Calculated properties

Calculations on Ni5Co4Fe4 (No. 87) with DFT-PBEsol yield a vt (polycrystal) of 3.296 km s⁻¹ and a ΘD (elastic) of 498.4 K. With AM05, we obtain for gold-site cadmium (Cd_Au) in Zn4AuRh3 (No. 47) (1 in 4) a mean density of states in a window of roughly ±0.4 eV centred on EF of 0.341 states/eV per atom. With SOGGA, we obtain for Ga4Zn4Y3 (No. 12) a mean density of states in a window of roughly ±0.4 eV centred on EF of 0.284 states/eV per atom. Calculations on tin-site niobium (Nb_Sn) in wurtz-stannite SnCdAg2S4 (1 in 4) with revM06 (remark: doubtful) yield a calculated widest band gap in the vicinity of the Fermi level of 2.126 eV. With HISS, we obtain for a neutral molybdenum monovacancy (V_Mo) (site 1 of 5) in Mo5Nb3CN7 (No. 6) (32-atom cell) a mean density of states in a window of roughly ±0.4 eV centred on EF of 0.260 states/eV per atom. Calculations on a neutral As vacancy (site 4 of 4) in In5Ga3P3As5 (Pmm2) (32-atom cell, from the pure elements) with DFT-r2SCAN yield an E_form of 2.90 eV. Calculations on Th3P4-type U3Sb4 with MS-PBEl yield a maximum local spin moment of 1.955 μ_B. Measurements on it find an ordered moment of 1.72 μB (Th3P4 type, for U, U1-4 sites, net moment along [001]). With DFT-r2SCAN, we obtain for AgNCO (No. 11) (remark: doubtful: it includes the strain energy of another functional's geometry) a formation energy per atom of -0.30 eV/atom. Experiment gives it a formation enthalpy of -0.25 eV/atom (calorimetry).